First-principles data

formula	symmetry	case	theory	remark	result
Co3Se4	No. 10	-	r2SCAN	-	computed Eg 0.0 eV
BeNi3Si4	No. 166	double counting: fixed, bands: r2scan, kelvin: 600	r²SCAN+DMFT at 600 K with a fixed double counting	-	spectral weight on magnetic ions normalised to the total at the poorer edge of the DMFT energy gap, assigned 0 if there is no gap or a broad band sets it 0.00 %
AgNi3Fe2O4(BO3)2	P21/c	(10-1) surface	r²SCAN+U	-	surface energy σ 1.1 J/m^2
TiNaKF6	No. 33	-	r²SCAN+rVV10	-	volumetric mass density 2.83 g cm⁻³; formation energy with respect to competing phases 6 meV/atom; cohesive energy per atom 4.89 eV atom⁻¹
Fe6Mg7LiTe14	No. 147	-	r2SCAN	the magnetic order is undecided	net magnetic moment μ 0.0 Bohr magnetons per atom
HfMnLaO5	No. 62	-	r²SCAN+U	-	net magnetic moment μ 0.0 Bohr magnetons per atom
In2SiS5	No. 2	-	r²SCAN+rVV10	-	volume 23 A^3/atom
(110)-oriented BeCoW surface	No. 74	-	r2SCAN	-	surface energy σ 3.4 J/m^2